Calculated properties

Task: estimate the HSE06 at r2SCAN's lattice result for a N(O)-H(i) pair in ferroelectric orthorhombic HfO2 (q = +2, 3-coordinate O site, point group C1).
Answer: d(H···O) from the defect H to the closest acceptor it faces 2.232 Å and N-H bond distance at the defect site 1.014 Å